Calculated properties

PBEsol gives the (110) surface of Nb$_2$Au$_3$ (I4/mmm, no. 139) (t$_{film}$ = 4.1 Å) an average nearest-neighbor distance of 2.744 Å, a vertical distance between the film's topmost and bottommost nuclei of 2.106 Å and a shortest interatomic contact of 2.694 Å. r²SCAN gives the (110) surface of AgInSn$_2$ (P4/mmm, no. 123) (t$_{film}$ = 11.7 Å) an average nearest-neighbor distance of 3.005 Å, a vertical distance between the film's topmost and bottommost nuclei of 9.605 Å and a shortest interatomic contact of 2.864 Å. r²SCAN gives the (10$\bar{1}$0) surface of CoAg (P$\bar{3}$m1, no. 164) (t$_{film}$ = 4.7 Å) an average nearest-neighbor distance of 2.513 Å, a vertical distance between the film's topmost and bottommost nuclei of 2.925 Å and a shortest interatomic contact of 2.323 Å. PBEsol gives a thin (110)-oriented layer of Sc$_2$PdCu$_2$ (slab thickness of about 12 Å, indexed in the ordered cell, Cu atoms nearest the surface replaced with Ni) an average nearest-neighbor distance of 2.542 Å, an out-of-plane distance between the outermost atoms of 9.428 Å and a nearest-neighbor distance between a substituted site and the rest of the film of 2.403 Å. r²SCAN predicts that the (110) surface of TiNbVIr (F$\bar{4}$3m, no. 216) (t$_{film}$ = 13.1 Å) has an average nearest-neighbor distance of 2.603 Å, a vertical distance between the film's topmost and bottommost nuclei of 11.26 Å and a shortest interatomic contact of 2.518 Å. r²SCAN predicts that the (110) surface of CaScHf$_2$N$_4$ (Imma, no. 74) (t$_{film}$ = 11.4 Å) has an average nearest-neighbor distance of 2.197 Å, a vertical distance between the film's topmost and bottommost nuclei of 9.632 Å and a shortest interatomic contact of 2.063 Å. r²SCAN gives the (001) surface of beta-LiSn (t$_{film}$ = 10.7 Å) an average nearest-neighbor distance of 3.036 Å, a vertical distance between the film's topmost and bottommost nuclei of 8.681 Å and a shortest interatomic contact of 2.997 Å. r²SCAN gives the (100) surface of Zr$_2$WGe$_2$ (P4/mbm, no. 127) (t$_{film}$ = 10.2 Å) an average nearest-neighbor distance of 2.667 Å, a vertical distance between the film's topmost and bottommost nuclei of 9.091 Å and a shortest interatomic contact of 2.546 Å. PBEsol predicts that a thin (100)-oriented layer of Ba$_2$As (≈10 Å thick, Ba → Ca substitution at the outermost Ba sites) has an average nearest-neighbor distance of 3.253 Å, an out-of-plane distance between the outermost atoms of 8.527 Å and a nearest-neighbor distance between a substituted site and the rest of the film of 3.239 Å. r²SCAN predicts that the (100) surface of K$_2$CuNbS$_4$ (Fddd, no. 70) (t$_{film}$ = 4.1 Å) has an average nearest-neighbor distance of 2.465 Å, a vertical distance between the film's topmost and bottommost nuclei of 3.849 Å and a shortest interatomic contact of 2.105 Å. PBEsol predicts that the (101) surface of VIr$_2$ (I4$_1$/amd, no. 141) (t$_{film}$ = 3.7 Å) has an average nearest-neighbor distance of 2.429 Å, a vertical distance between the film's topmost and bottommost nuclei of 2.563 Å and a shortest interatomic contact of 2.372 Å. PBEsol predicts that a thin (11$\bar{2}$0)-oriented layer of ScTlGeCl$_6$ (slab thickness of about 10 Å, indexed in the ordered cell, Cl atoms nearest the surface replaced with Br) has an average nearest-neighbor distance of 2.499 Å, an out-of-plane distance between the outermost atoms of 9.845 Å and a nearest-neighbor distance between a substituted site and the rest of the film of 2.524 Å. r²SCAN gives the (001) surface of Ta$_2$Cr (I4/mmm, no. 139) (t$_{film}$ = 9.7 Å) an average nearest-neighbor distance of 2.625 Å, a vertical distance between the film's topmost and bottommost nuclei of 7.705 Å and a shortest interatomic contact of 2.594 Å. r²SCAN predicts that the (110) surface of Ta$_2$S$_3$ (P2$_1$/m, no. 11) (t$_{film}$ = 5.7 Å) has an average nearest-neighbor distance of 2.431 Å, a vertical distance between the film's topmost and bottommost nuclei of 4.935 Å and a shortest interatomic contact of 2.362 Å. PBEsol gives the (100) surface of Ca$_2$CuFeO$_3$Se (P4/nmm, no. 129) (t$_{film}$ = 9.5 Å) an average nearest-neighbor distance of 2.107 Å, a vertical distance between the film's topmost and bottommost nuclei of 8.303 Å and a shortest interatomic contact of 1.841 Å. HSE06 predicts that the (110) surface of K2NaCrF6 (Fm-3m) (5.8 Å film) has an average nearest-neighbor distance of 2.077 Å, a vertical distance between the film's topmost and bottommost nuclei of 5.099 Å and a shortest interatomic contact of 1.859 Å. r²SCAN gives the (001) surface of LaPdGe$_2$ (Cmcm, no. 63) (t$_{film}$ = 4.4 Å) an average nearest-neighbor distance of 2.664 Å, a vertical distance between the film's topmost and bottommost nuclei of 2.295 Å and a shortest interatomic contact of 2.442 Å. r²SCAN gives the (010) surface of WPt$_5$ (Cmmm, no. 65) (t$_{film}$ = 17.6 Å) an average nearest-neighbor distance of 2.702 Å, a vertical distance between the film's topmost and bottommost nuclei of 15.44 Å and a shortest interatomic contact of 2.675 Å. r²SCAN gives the (010) surface of Ba$_6$Mg$_5$Ag (Cmmm, no. 65) (t$_{film}$ = 9.0 Å) an average nearest-neighbor distance of 3.650 Å, a vertical distance between the film's topmost and bottommost nuclei of 6.175 Å and a shortest interatomic contact of 3.613 Å. PBEsol predicts that the (10$\bar{1}$0) surface of In$_2$GaAs$_2$Sb (P$\bar{3}$m1, no. 164) (t$_{film}$ = 13.6 Å) has an average nearest-neighbor distance of 2.717 Å, a vertical distance between the film's topmost and bottommost nuclei of 12.34 Å and a shortest interatomic contact of 2.498 Å. r²SCAN gives the (11$\bar{2}$0) surface of MgYRh$_4$Sb$_2$ (R$\bar{3}$m, no. 166) (t$_{film}$ = 11.1 Å) an average nearest-neighbor distance of 2.646 Å, a vertical distance between the film's topmost and bottommost nuclei of 9.093 Å and a shortest interatomic contact of 2.408 Å. PBEsol predicts that a thin (0001)-oriented layer of Cr$_2$Mn (≈12-Å-thick layer, film plane {111} in the underlying cubic frame, outermost Cr exchanged for W) has an average nearest-neighbor distance of 2.398 Å, an out-of-plane distance between the outermost atoms of 11.39 Å and a nearest-neighbor distance between a substituted site and the rest of the film of 2.404 Å. r²SCAN gives the (110) surface of NiBi$_2$ (Pa$\bar{3}$, no. 205) (t$_{film}$ = 9.2 Å) an average nearest-neighbor distance of 2.650 Å, a vertical distance between the film's topmost and bottommost nuclei of 8.069 Å and a shortest interatomic contact of 2.565 Å. r²SCAN predicts that the (001) surface of Sr$_2$Bi$_3$ (Pnna, no. 52) (t$_{film}$ = 6.6 Å) has an average nearest-neighbor distance of 3.215 Å, a vertical distance between the film's topmost and bottommost nuclei of 5.594 Å and a shortest interatomic contact of 2.924 Å. HSE06 gives the (110) surface of PbZrF$_6$ (Cmme, no. 67) (t$_{film}$ = 12.5 Å) an average nearest-neighbor distance of 2.094 Å, a vertical distance between the film's topmost and bottommost nuclei of 11.89 Å and a shortest interatomic contact of 1.951 Å. r²SCAN predicts that the (001) surface of TaW$_5$Mo$_6$ (Immm, no. 71) (t$_{film}$ = 6.7 Å) has an average nearest-neighbor distance of 2.690 Å, a vertical distance between the film's topmost and bottommost nuclei of 4.449 Å and a shortest interatomic contact of 2.647 Å. HSE06 predicts that the (100) surface of BaCaAsF (P4/nmm, no. 129) (t$_{film}$ = 9.4 Å) has an average nearest-neighbor distance of 2.687 Å, a vertical distance between the film's topmost and bottommost nuclei of 7.795 Å and a shortest interatomic contact of 2.490 Å. r²SCAN predicts that the (001) surface of CoAg$_2$Cu$_2$ (I4/mmm, no. 139) (t$_{film}$ = 9.0 Å) has an average nearest-neighbor distance of 2.588 Å, a vertical distance between the film's topmost and bottommost nuclei of 6.861 Å and a shortest interatomic contact of 2.513 Å. HSE06 predicts that the (11$\bar{2}$0) surface of ZnWN$_2$ (P6$_3$/mmc, no. 194) (t$_{film}$ = 4.3 Å) has an average nearest-neighbor distance of 1.878 Å, a vertical distance between the film's topmost and bottommost nuclei of 3.283 Å and a shortest interatomic contact of 1.841 Å. HSE06 predicts that the (100) surface of Li2AcBS4 (I-42m) (9.5 Å film) has an average nearest-neighbor distance of 2.179 Å, a vertical distance between the film's topmost and bottommost nuclei of 8.876 Å and a shortest interatomic contact of 1.921 Å. r²SCAN gives the (010) surface of Zr$_2$Pt$_2$Ga (C2/c, no. 15) (t$_{film}$ = 11.2 Å) an average nearest-neighbor distance of 2.639 Å, a vertical distance between the film's topmost and bottommost nuclei of 9.482 Å and a shortest interatomic contact of 2.529 Å. PBEsol predicts that the (010) surface of Te (P2$_1$2$_1$2$_1$, no. 19) (t$_{film}$ = 17.0 Å) has an average nearest-neighbor distance of 2.808 Å, a vertical distance between the film's topmost and bottommost nuclei of 15.32 Å and a shortest interatomic contact of 2.751 Å.